Calculated properties

With RPBE ΔSCF on r2SCAN+rVV10 geometries, we obtain for a surface Ir atom (bonded to 9 Ir, and to Co of the adsorbate; 1.2 Å below the adsorbate-free surface's top heavy atom; one of 2 alike) beside reacted dicobalt hexacarbonyl tert-butylacetylene (split into C10H10Co2O4 (on Ir), CO (on Ir and O) and CO2 (with O from the slab, with no bond to the surface)) on Ir(111), with a quarter layer of O in fcc hollows (2×2) (coverage 0.98 per nm²) (remark: its lab check passed, but had no case like this; other products may be lower) a BE(Ir 4f7/2) relative to the Fermi edge with single-line experimental calibration of 60.35 eV and an Ir 4f7/2 BE shift from the substrate signal of -0.46 eV.